{"formula": "Si(100)-(2×1), with one H on each dimer atom, then modified (added HCl: 2.5 per nm²)", "case": "recoil ejection of Cl from the surface, kick along the outward normal to the Cl atom, which has 1 Cl-Si bond to the surface and is outermost, 1.18 nm² cell at 0 K", "xc": "r²SCAN", "remark": "Bader's method divides the host's own bonds unreliably", "pre-recoil average Bader net charge of the silicon atoms bonded to it [e]": 1.83}